Simulation summary

When the 1st intermediate of aq. Ge-O cleavage by H3PO4 (Ge(OH)3-OGe(OH)3, cluster model for GeO2) (2 further explicit waters, etchant at 1 mol/L, associative path; at this point: adduct) is calculated with ωB97M-V/SMD//B3LYP-D4, the Ge-O Wiberg bond order (bond to the leaving group) is 0.67, the intrinsic atomic orbital charge on the central Ge is 1.74 e and the intrinsic atomic orbital charge on the leaving O is -0.93 e.
When the first transition state in the aqueous cleavage of the Ge-O bond of Ge(OH)3-OSiH3 (a cluster model of SiGe's oxide) by OH⁻ (1 further explicit water, etchant at 1 mol/L, associative path; at this point: Ge-O forms and 2 H transfers) is calculated with ωB97M-V/SMD//B3LYP-D4, the Ge-O Wiberg bond order (bond to the leaving group) is 0.65, the intrinsic atomic orbital charge on the central Ge is 1.72 e, the intrinsic atomic orbital charge on the leaving O is -1.00 e and the Ge-O Wiberg bond order (forming bond) is 0.21.
When the second intermediate in the aqueous cleavage of the Ge-O bond of Ge(OH)3-OSiH3 (a cluster model of SiGe's oxide) by HF (6 further explicit waters, etchant at 1 mol/L, associative path; at this point: adduct) is calculated with ωB97M-V/SMD//B3LYP-D4, the Ge-O Wiberg bond order (bond to the leaving group) is 0.39, the intrinsic atomic orbital charge on the central Ge is 1.78 e, the intrinsic atomic orbital charge on the leaving O is -0.86 e and the Ge-F Wiberg bond order (new bond) is 0.52.
We ran ωB97M-V/SMD//B3LYP-D4 on the second intermediate in the aqueous cleavage of the Ge-O bond of GeF3-OSi(OH)3 (a cluster model of a silicate of Ge) by H2O2 (keeping its O-O bond) (3 further explicit waters, etchant at 1 mol/L, associative path; at this point: adduct) and found that its Ge-O Wiberg bond order (bond to the leaving group) is 0.63, its intrinsic atomic orbital charge on the central Ge is 1.83 e and its intrinsic atomic orbital charge on the leaving O is -1.00 e.
When the second TS for breaking the Ge-O bond of Ge(OGeH3)2(OH)-OGeH3 (model cluster for GeO2) by H2O2 in water without O-O scission (3 further explicit waters, etchant at 1 mol/L, associative path; at this point: H transfer) is calculated with ωB97M-V/SMD//B3LYP-D4, the Ge-O Wiberg bond order (bond to the leaving group) is 0.59, the intrinsic atomic orbital charge on the central Ge is 1.69 e and the intrinsic atomic orbital charge on the leaving O is -0.83 e.
When the second intermediate in the aqueous cleavage of the Ge-O bond of Ge(OH)3-OGe(OH)3 (a cluster model of GeO2) by oxalic acid (3 further explicit waters, etchant at 1 mol/L, associative path; at this point: adduct) is calculated with ωB97M-V/SMD//B3LYP-D4, the Ge-O Wiberg bond order (bond to the leaving group) is 0.71, the intrinsic atomic orbital charge on the central Ge is 1.74 e and the intrinsic atomic orbital charge on the leaving O is -0.94 e.
When the third intermediate in the aqueous cleavage of the Ge-O bond of Ge(OH)3-OGe(OH)3 (a cluster model of GeO2) by acid hydrolysis with H3O⁺ (4 further explicit waters, etchant at 1 mol/L, associative path; at this point: adduct) is calculated with ωB97M-V/SMD//B3LYP-D4, the Ge-O Wiberg bond order (bond to the leaving group) is 0.31, the intrinsic atomic orbital charge on the central Ge is 1.75 e and the intrinsic atomic orbital charge on the leaving O is -0.80 e.
When the intermediate in the aqueous cleavage of the Ge-O bond of GeH2(GeH3)-OH (a cluster model of germanium) by water (3 further explicit waters, in pure water, associative path; at this point: adduct) is calculated with ωB97M-V/SMD//B3LYP-D4, the Ge-O Wiberg bond order (bond to the leaving group) is 0.34, the intrinsic atomic orbital charge on the central Ge is 0.64 e and the intrinsic atomic orbital charge on the leaving O is -0.72 e.
We ran ωB97M-V/SMD//B3LYP-D4 on the third transition state in the aqueous cleavage of the Ge-O bond of Ge(OH)3-OGe(OH)3 (a cluster model of GeO2) by water (4 further explicit waters, in pure water, associative path; at this point: H transfer) and found that its Ge-O Wiberg bond order (bond to the leaving group) is 0.43, its intrinsic atomic orbital charge on the central Ge is 1.73 e and its intrinsic atomic orbital charge on the leaving O is -0.85 e.
We ran ωB97M-V/SMD//B3LYP-D4 on the transition state of the first step in aqueous-phase Ge-O cleavage of the GeO2 model compound Ge(OH)3-OGe(OH)3 by H2O (6 further explicit waters, in pure water, associative path; at this point: Ge-O forms) and found that its Ge-O Wiberg bond order (bond to the leaving group) is 0.70, its intrinsic atomic orbital charge on the central Ge is 1.74 e, its intrinsic atomic orbital charge on the leaving O is -0.92 e and its Ge-O Wiberg bond order (forming bond) is 0.20.
When the third intermediate in the aqueous cleavage of the Ge-O bond of GeF3-OSi(OH)3 (a cluster model of a silicate of Ge) by H3PO4 (3 further explicit waters, etchant at 1 mol/L, associative path; at this point: adduct) is calculated with ωB97M-V/SMD//B3LYP-D4, the Ge-O Wiberg bond order (bond to the leaving group) is 0.61, the intrinsic atomic orbital charge on the central Ge is 1.83 e and the intrinsic atomic orbital charge on the leaving O is -1.00 e.
When the first intermediate in the aqueous cleavage of the Ge-O bond of Ge(OH)3-OSiH3 (a cluster model of SiGe's oxide) by water (6 further explicit waters, in pure water, associative path; at this point: adduct) is calculated with ωB97M-V/SMD//B3LYP-D4, the Ge-O Wiberg bond order (bond to the leaving group) is 0.63, the intrinsic atomic orbital charge on the central Ge is 1.73 e and the intrinsic atomic orbital charge on the leaving O is -1.01 e.
When the second intermediate in the aqueous cleavage of the Ge-O bond of Ge(OH)-OGeOH (a cluster model of GeO) by HF with H3O⁺ (3 further explicit waters, etchant at 1 mol/L, its parts already together, associative path; at this point: adduct) is calculated with ωB97M-V/SMD//B3LYP-D4, the Ge-O Wiberg bond order (bond to the leaving group) is 0.70, the intrinsic atomic orbital charge on the central Ge is 0.95 e, the intrinsic atomic orbital charge on the leaving O is -0.88 e and the Ge-F Wiberg bond order (new bond) is 0.54.